Computed values

According to rev-vdW-DF2, the dissociation of adsorbed CH₂CHC into adsorbed CHCHC and H on Ru(10-11) (remark: not checked against measurements) has a reaction energy (each species adsorbed separately) of -0.39 eV.